DFT results

gas-phase reaction Co(iPr-fmd)2 → Co(iPr-fmd) + iPr-fmd, iPr-fmd: N,N'-diisopropylformamidinato by PBE0-D3(BJ) -> Co-N distance to the leaving ligand in the reactant 2.025 Å, total Wiberg-Mayer bond order to the leaving ligand 0.68, Bader charge on the leaving ligand in the reactant -0.62 e, electronic dissociation energy to unrelaxed fragments 431 kJ/mol
the gas-phase reaction CoCp(CO)(NMe3) → CoCp(CO) + NMe3 by PBE0-D3(BJ) (remark: a ground state's spin is unsure) -> Co-N distance to the leaving ligand in the reactant 2.252 Å, total Wiberg-Mayer bond order to the leaving ligand 0.19, relaxed force constant of the bond that breaks 49 N/m, Bader charge on the leaving ligand in the reactant 0.07 e, electronic dissociation energy to unrelaxed fragments 74 kJ/mol
gas-phase reaction CoCp(CO)(N2) → CoCp(CO) + N2 by PBE0-D3(BJ) (remark: a ground state's spin is unsure) -> Co-N distance to the leaving ligand in the reactant 1.775 Å, total Wiberg-Mayer bond order to the leaving ligand 0.58, relaxed force constant of the bond that breaks 260 N/m, Bader charge on the leaving ligand in the reactant -0.20 e, electronic dissociation energy to unrelaxed fragments 57 kJ/mol
the gas-phase reaction CoCp(CO)(NH3) → CoCp(CO) + NH3 by PBE0-D3(BJ) (remark: a ground state's spin is unsure) -> Co-N distance to the leaving ligand in the reactant 2.185 Å, total Wiberg-Mayer bond order to the leaving ligand 0.24, relaxed force constant of the bond that breaks 58 N/m, Bader charge on the leaving ligand in the reactant 0.07 e, electronic dissociation energy to unrelaxed fragments 65 kJ/mol